Crystal  Space group  Case  Method  Remark  Result
Cs3AuGe4  Pmmn  -1.5% uniaxial strain along [010]  DFT (LDA)  -  electron effective mass m* 0.71 mₑ
ordered Ba0.5Sr0.5Sn2O3  #38  -  DFT (r2SCAN)  -  volume per atom 19.8 A^3/atom
FeNi  #131  input space group Pmmm, No. 47  DFT (r2SCAN)  -  formation energy -0.09 eV/atom
AuBr3Fr4  #65  -  SCAN0  -  calculated lowest direct band-gap energy E_dir 4.866 eV; median optical transition energy E_med 10.13 eV
Cd3Ni4Ti  #139  -  DFT (PBEsol)  -  volume per atom 14.0 A^3/atom
NbNi4Pd2Zn  #115  -  MACE-MPA-0 (machine-learned potential)  -  elastic constant C44 96.25 GPa; VRH Poisson's ratio 0.304; longitudinal sound speed in the polycrystalline material 5.422 km/s; speed of sound (shear waves, polycrystal) 2.879 km/s; ΘD (elastic) 405.9 K
Bi2GaSbTe6  #8  -  hybrid DFT (HSE06)  doubtful: the cells may differ in a second way, such as a distortion that only some of them made, so their differences needn't come from the stated change  calculated band gap Eg 0.64 eV
Be2Si2P3Sb  C2  -  SCAN+rVV10  -  formation energy -0.28 eV/atom